DFT results

crystal & space group & system & method & remark & formation energy [eV] \\
\hline
Cu$_{2}$Pd$_{5}$Hf & C2/m, no. 12 & neutral palladium monovacancy (next to 4 Hf and 8 Pd), 32-atom simulation cell, with respect to the elemental phases & r2SCAN+SOC & doubtful: it includes the strain energy of another functional's geometry & 2.12 \\
NbTaC$_{2}$ & P-6m2, no. 187 & neutral native carbon interstitial, 32-atom simulation cell, with respect to the elemental phases & DFT-PBEsol & doubtful & 3.01 \\
Ga$_{8}$As$_{7}$Sb & Pm, no. 6 & neutral gallium monovacancy (site 2 of 8), 32-atom simulation cell, with respect to the elemental phases & DFT-HSE06 & doubtful: it includes the strain energy of another functional's geometry & 3.61 \\
AlGa$_{2}$InP$_{4}$ & Pmm2, no. 25 & neutral phosphorus on the indium site, 32-atom simulation cell, with respect to the elemental phases & DFT (LDA) & doubtful: it includes the strain energy of another functional's geometry & 2.20 \\
NaSr3RuO6 & R-3c & neutral Na vacancy, 44-atom cell, from the pure elements & DFT-PBEsol & not the ground state; doubtful: two programs disagree under PBEsol & 2.65 \\
Hf2S2SeTe & P1 & neutral Se vacancy (site 2 of 2), 24-atom cell, from the pure elements & r2SCAN+D3(BJ)-ATM & - & 4.07 \\
Ir$_{6}$Nb$_{7}$ & R-3m, no. 166 & neutral niobium monovacancy (8-fold site), iridium-rich, 52 atoms/cell & DFT-PBEsol & - & 2.61 \\
Al$_{2}$Ga$_{4}$N$_{5}$P & Cm, no. 8 & neutral nitrogen monovacancy (site 4 of 5), 36-atom simulation cell, with respect to the elemental phases & DFT-HSE06 & doubtful: it includes the strain energy of another functional's geometry & 4.32 \\
K2NaAg3C6N6 & P-31m & neutral Ag vacancy, 36-atom cell, from the pure elements & PBEsol+D3(BJ) & doubtful: it includes the strain energy of another functional's geometry & 1.91 \\
InGeBr$_{3}$ & P-1, no. 2 & neutral indium monovacancy, 30-atom simulation cell, with respect to the elemental phases & DFT-r2SCAN & doubtful: it includes the strain energy of another functional's geometry & 0.71 \\
Cu$_{2}$BaO$_{4}$ & I4$_{1}$/a, no. 88 & neutral oxygen monovacancy, 28-atom simulation cell, with respect to the elemental phases & DFT-r2SCAN & - & 1.75 \\
Al$_{4}$CuNiCo$_{2}$ & P4/mmm, no. 123 & neutral interstitial hydrogen atom, 32-atom simulation cell, with respect to the elemental phases & DFT-PBEsol & - & 0.47 \\
SnSi$_{6}$ & C2/m, no. 12 & neutral silicon monovacancy (site 2 of 6), tin-rich, 42 atoms/cell & optB88-vdW & doubtful: it includes the strain energy of another functional's geometry & 2.61 \\
AlGa$_{5}$P$_{3}$Sb$_{3}$ & Pmm2, no. 25 & neutral aluminum on the phosphorus site (site 3 of 3), 24-atom simulation cell, with respect to the elemental phases & DFT-HSE06 & doubtful: it includes the strain energy of another functional's geometry & 3.37 \\
RhPtPdSn & Pmmm & neutral Pt-on-Sn antisite, 32-atom cell, from the pure elements & MACE-MPA-0 (machine-learned potential) & - & 1.89 \\
K2Sb2SeTe3 & P1 & neutral Se-on-Te antisite (site 2 of 3), 32-atom cell, from the pure elements & DFT-r2SCAN & - & -0.42 \\
Zn$_{3}$Cd$_{2}$MgSe$_{6}$ & Cm, no. 8 & neutral interstitial oxygen atom, 36-atom simulation cell, with respect to the elemental phases & DFT-HSE06 & doubtful: it includes the strain energy of another functional's geometry & -0.07 \\
Al$_{9}$Ni$_{2}$Sr & P6/mmm, no. 191 & neutral aluminum monovacancy (2-fold site), 24-atom simulation cell, with respect to the elemental phases & WC & doubtful: it includes the strain energy of another functional's geometry & 0.97 \\
Pt$_{2}$TiHfSe$_{8}$ & C2, no. 5 & neutral hafnium on the platinum site (site 2 of 2), 36-atom simulation cell, with respect to the elemental phases & optB88-vdW & doubtful: it includes the strain energy of another functional's geometry & -3.17 \\
In$_{3}$ZrHf$_{3}$ & P6$_{3}$/m, no. 176 & neutral interstitial boron atom, 28-atom simulation cell, with respect to the elemental phases & MS-PBEl & doubtful: it includes the strain energy of another functional's geometry & -1.24 \\
InAuSc & P-62m, no. 189 & neutral gold monovacancy (next to 6 In and 3 Sc), 27-atom simulation cell, with respect to the elemental phases & DFT-PBEsol & - & 1.05 \\
AlCr$_{2}$ScO$_{6}$ & R3, no. 146 & neutral interstitial lithium atom, 40-atom simulation cell, with respect to the elemental phases & DFT-r2SCAN & - & 0.43 \\
AlPt$_{3}$Sc$_{2}$ & R-3m, no. 166 & neutral scandium on the aluminum site, 24-atom simulation cell, with respect to the elemental phases & DFT-PBEsol & - & 0.68 \\
Zn$_{11}$NiY & P-1, no. 2 & neutral zinc monovacancy (next to 2 Ni and 8 Zn), 26-atom simulation cell, with respect to the elemental phases & MS1 & doubtful: it includes the strain energy of another functional's geometry & 1.28 \\